When Mn$_{7}$FeO$_{10}$Cl$_{3}$ in Fm-3m, No. 225 is calculated with r2SCAN, the Curie Weiss temperature is -330 K. We ran r²SCAN with HSE06 band edges on antisite Ni on the Ca sublattice in Ca$_{4}$NiO$_{6}$ in R-3c, No. 167 (Wyckoff 6a, (x, y, z) = (0, 0, 0.25), μ$_{i}$ fixed by the compound's decomposition products) (remark: further charges may be stable) and found that its formation energy with Fermi level at valence band top (charge +2) is -2.06 eV, its formation energy with Fermi level at valence band top (charge +1) is -1.18 eV and its formation energy with Fermi level at valence band top (charge 0) is 0.20 eV.